Simulation summary

PBEsol+DMFT predicts that FeTiP(10-10) (P-62m, no. 189) (10.2-Å-thick slab) has a largest lasting moment of a d shell in the paramagnet of 1.594 μB and a largest instantaneous moment of a d shell of 2.206 μB.

SG4 gives Bi substituting for Ge in SrCu2GeSe4 (Ama2) (1 in 4) a theoretical widest gap near the Fermi level of 0.481 eV and a theoretical gap between filled and empty levels of 0.000 eV.

r2SCAN+SOC predicts that Sn substituting for In (next to 4 Sb) in In3NSb2 (I-4m2) (1 in 15) (remark: doubtful: it includes the strain energy of another functional's geometry) has a substitution energy of 0.39 eV.

DFT (r2SCAN) gives a neutral C-on-Al antisite in Zr3W3Al2C4 (P-3m1) (48-atom cell, from the pure elements) a formation energy of 4.06 eV.

hybrid DFT (HSE06) gives AlAu2(010) (Cmc21, no. 36) (8.9-Å-thick slab) a density of states within about 0.2 eV of the Fermi level of 0.311 states/eV per atom.

PET-OMat-S (machine-learned potential) predicts that CuTi2Si2 (C2/m) has a volume of 14.4 Å³ per atom.

MS-PBEl gives a neutral Ag-on-Ge antisite (Ag_Ge) in Ag2GeTe3 (Cm, no. 8) (cell size N_atoms = 30) a density of states within about 0.4 eV of the Fermi level of 0.370 states/eV per atom.

hybrid DFT (HSE06) gives a substitutional In impurity at the Au site (In_Au) (site 2 of 3) in Al3AgAu4Ca2 (C222, no. 21) (1/12 substitution) a density of states within about 0.4 eV of the Fermi level of 0.348 states/eV per atom.